Simulation summary

Within DD-r²SCAN, a nickel–tin defect pair (Ni$_\text{i}$–Sn$_\text{Si}$) in Si (μ$_{tot}$(q = +1) = 1 μB, μ$_{tot}$(q = 0) = 0 μB) (remark: the pair isn't bound at some charges) is found to have a mass-weighted displacement ΔQ between the charge states (+1/0) of 1.71 amu^½ Å and a largest displacement of an atom between the charge states (+1/0) of 0.19 Å.
Within r²SCAN+rVV10//rev-vdW-DF2, Al(CH$_3$)$_3$ on Al-terminated D0₂₃-ZrAl$_3$(110) (remark: the same calculation in rev-vdW-DF2 missed its lab check; some starts fell apart, so it may be short-lived) is found to have an adsorption energy (negative if bound) of -1.44 eV and a formation energy (against Al(s), CH4(g) and H2(g)) of 0.74 eV.
TaNI$_4$(a) + H(a) → TaNI$_3$(a) + HI(a) on an ε-TaN(10-11) slab terminated by N atoms was studied in r²SCAN+rVV10//rev-vdW-DF2 (remark: this method puts whole depositions too far uphill), where its reaction energy (each species adsorbed separately) equals 1.20 eV.
a near-interface oxygen vacancy in the a-Al$_2$O$_3$/SnO(001) stack (at a depth of 3.8 Å in amorphous Al$_2$O$_3$ from interface 2, 3-fold coordinated by Al) was studied in HSE06+D3(BJ) (remark: one site in one model; one charge is only metastable; this method missed its lab check; includes rebonding), where its mass-weighted displacement ΔQ between the charge states (+1/0) equals 8.2 amu^½ Å.
Substitutional gallium on the magnesium site (GaMg) in MgO (μ$_{tot}$(q = 0) = 1 μB, μ$_{tot}$(q = -1) = 0 μB) was studied in r²SCAN (remark: one charge is never the lowest (negative U); such values missed their lab check), where its relaxation energy (charge 0, from the geometry of charge -1) equals 1.41 eV, its Huang Rhys factor (charge 0, from the geometry of charge -1) equals 21, its effective phonon energy (charge 0, along the 0/-1 configuration coordinate) equals 60 meV, its relaxation energy (charge -1, from the geometry of charge 0) equals 1.25 eV, its Huang Rhys factor (charge -1, from the geometry of charge 0) equals 18 and its effective phonon energy (charge -1, along the 0/-1 configuration coordinate) equals 64 meV.
the reaction TiCl4* → TiCl3* + Cl* on Al-terminated γ-TiAl(110) precovered with 8.8 Cl per nm² (in-plane cell area 1.37 nm²) was studied in optB88-vdW//rev-vdW-DF2 (remark: the same calculation in rev-vdW-DF2 missed its lab check on clean surfaces' barriers; the layer has a lower arrangement that the search missed; the surface itself rearranges; the layer rearranges into a higher form than its reference, and a lower one may exist; the search may have missed a lower arrangement of the layer; may include a further rebuilding of the surface; the layer is metastable; only an estimate, as no saddle converged), where its energy of the transition state relative to the gas-phase reactant equals 2.21 eV.
The band of the wag of CH2 bonded to C and Si (mixed with the rock of CH3 bonded to C; one mode per cell) at the reacting site before the step O-H* + O-Si(nPr)Cl2* → (O)2Si(nPr)Cl* + HCl (earlier: Si(nPr)Cl3 binds at O-H and loses Cl as HCl) on amorphous SiO2 with 4.1 OH per nm² (1.5 nm² cell) was studied in r²SCAN+rVV10 (remark: such values missed their lab check in r2SCAN+rVV10; one small patch, and a learned potential made the glass), where its harmonic wavenumber equals 1224 cm-1 and its harmonic wavenumber with D in place of H equals 1010 cm-1.
Within r²SCAN+rVV10, the etch step (*Ge)GeH2F + H2O(g) → *GeH + GeH2F(OH)(g) (H2O breaking the last Ge-Ge back bond) on Ge(111), with one H on each top Ge atom (1.25 nm² cell) is found to have a change in the cell's outward dipole (at the transition state, from the surface before the step) of 0.36 e Å, a Hirshfeld charge of the reacting O atom (at the transition state) of -0.16 e, a Hirshfeld charge of the reacting H atom (at the transition state) of 0.07 e and a change in the cell's outward dipole (after the step, with any gaseous product gone, from the surface before the step) of 0.09 e Å.
The recoil ejection of ZnF from the surface of initially bare wurtzite ZnO(10-10), then modified (O replaced by 2 F: 4.5 per nm²) (kick along the outward normal to the group ZnF as a whole with ligands that it shared with its neighbours, which has 1 Zn-O, 4 Zn-F and 1 F-Zn bonds to the surface and whose Zn lies 0.88 Å below the highest atom, 1.34 nm² cell at 0 K, one trajectory after a recoil of 7.219 eV) was studied in r²SCAN molecular dynamics (remark: may be off, as the trajectory didn't conserve energy well), where its angle of its flight from the normal (as the ZnF2 comes clear) equals 36 degrees, its kinetic energy of its lateral motion (as the ZnF2 comes clear) equals 0.31 eV, its kinetic energy of its rotation and vibration (as the ZnF2 comes clear) equals 1.16 eV, its kinetic energy of the slab (as the ZnF2 comes clear) equals 0.61 eV and its largest displacement in the slab (as the ZnF2 comes clear) equals 1.33 Å.
H abstraction from adsorbed AlH(N(CH$_3$)$_3$) to give adsorbed Al(N(CH$_3$)$_3$) and adsorbed H on the Al-terminated Ni$_2$Al$_3$(10-11) surface was studied in r²SCAN+rVV10//rev-vdW-DF2 (remark: this method puts whole depositions too far uphill), where its reaction energy (each species adsorbed separately) equals -0.28 eV.
an α-In2Se3-type monolayer of Al2Te3 (in a form that is polar, but stacked as AbBaC, on the polar form's lattice) was studied in LDA (remark: not checked against measurements; the gap closes away from the polar form, so it's sensitive to the k-mesh), where its energy relative to the polar form equals 7.26 meV per 5-atom cell.
Within B3LYP-D4/C-PCM, the fourth transition state in the aqueous cleavage of the Si-O bond of Si(NH2)2(OH)-OSiH3 (a cluster model of silicon oxynitride) by HF with H3PO4 (3 further explicit waters, etchant at 1 mol/L, its parts already together, associative path; at this point: H transfer) is found to have a Si-O distance (bond to the leaving group) of 1.762 Å and a magnitude of the imaginary frequency of 603 cm-1.
Substitutional manganese on the gallium site (MnGa) in AlGaSb$_2$ (P-4m2, tetragonal) (atomically ordered alloy, growth limit most favourable to defect formation, manganese and gallium chemical potentials of -0.43 and -0.24 eV, respectively, measured from the elements) was studied in r²SCAN+rVV10 with HSE06 band edges (remark: the defect may not keep this charge in a larger cell; not checked against measurements), where its formation energy with Fermi level at valence band top (charge -2) equals 3.26 eV.
the second transition state in the aqueous cleavage of the Ge-N bond of GeF3-NHGe(OH)3 (a cluster model of the oxidised surface of a nitride of Ge) by acid hydrolysis with H3O⁺ (3 further explicit waters, etchant at 1 mol/L, associative path; at this point: H transfer) was studied in ωB97M-V/SMD//B3LYP-D4, where its Ge-N Wiberg bond order (bond to the leaving group) equals 0.69, its intrinsic atomic orbital charge on the central Ge equals 1.87 e and its intrinsic atomic orbital charge on the leaving N equals -1.00 e.
Within r²SCAN+rVV10//rev-vdW-DF2, CH$_3$CH(CH$_3$)OH(a) → CH$_3$CH(CH$_3$)O(a) + H(a) on the Ru(0001) surface with a preadsorbed chlorine density of 5.9 atoms/nm² (in-plane cell area 1.02 nm²) (remark: the same calculation in rev-vdW-DF2 missed its lab check on clean surfaces' barriers) is found to have an activation barrier from the adsorbed reactant of 1.10 eV and an energy of the transition state less that on the clean surface, both relative to the gas of 0.27 eV.
water-induced Si–O bond scission in aqueous Si(OH)F$_2$-OSiH$_3$ (a molecular model of SiO$_2$) (alt. to lowest path found, associative mechanism, pure H₂O, 6 additional explicit H₂O) was studied in LC-ωPBE-D3(BJ)/SMD//B3LYP-D4 (remark: this method missed its lab check), where its Gibbs energy barrier at 25 °C (largest rise from the reactants or any minimum reached first) equals 38.2 kJ/mol.